compound, symmetry, case, functional, remark, result
Nb₂CrFe₃, No. 194, -, PBEsol, -, density of states within about 0.4 eV of the Fermi energy 1.351 states/eV per atom; degree of spin polarisation around EF -11.21 %; maximum site-projected spin moment 0.706 Bohr magnetons
CuIn2AsSe2, I-4m2, "(100) surface, 4.2 Å film", PBEsol, -, ionisation energy 4.8 eV
Ba₂BiNbO₆, No. 146, "neutral Ba self-interstitial, 30-atom supercell, elemental reference states", optB88-vdW, doubtful: it includes the strain energy of another functional's geometry, defect formation energy 1.7 eV
MgRuO₄, No. 88, -, MACE-MPA-0 (machine-learned potential), -, cell volume per atom 11 Å³/atom
Ag₂Co₂TeO₆, No. 12, -, PBEsol, -, density of states within about 0.4 eV of the Fermi energy 0.542 states/eV per atom; degree of spin polarisation around EF -67.70 %; maximum site-projected spin moment 2.539 Bohr magnetons
RhCo(10-10) surface, No. 164, film 9.0 angstroms in thickness, HSE06, -, computed band gap Eg 0.0 eV
FrCuO(100) surface, No. 63, film 15.2 angstroms in thickness, HISS+SOC, -, "computed direct gap Eg,dir 2.017 eV"
VCuAu, Ama2, -, PBEsol, -, average distance d_avg from Cu to the 10 nearest atoms 2.682 Å
Li₄NpO₅, No. 87, -, PBEsol+U+D4, -, computed HOMO-LUMO energy gap ΔEHL 2.615 eV
MnCo₅Zn₂(100) surface, No. 139, film 10.0 angstroms in thickness, r2SCAN, -, surface energy 2.0 J m⁻²
Cd₆S₂Se₃Te(10-10) surface, No. 157, film 19.3 angstroms in thickness, HSE06, -, electron affinity 4.2 eV
MgSc₂B₆(10-10) surface, No. 191, film 4.7 angstroms in thickness, HSE06, -, density of states within about 0.2 eV of the Fermi energy 0.340 states/eV per atom